First-principles data

Formula, Space group, Case, Method, Remark, Result
KS2Y, "R-3m, rhombohedral", "(11-20) slab, 8.1 Å film", GGA-PBE, -, electron affinity (EA) 2.18 eV
Au, "Im-3m, cubic", "(110) slab, 9.2 Å film", LDA, doubtful, mean density of states in a window of roughly ±0.2 eV centred on EF 0.307 states/eV per atom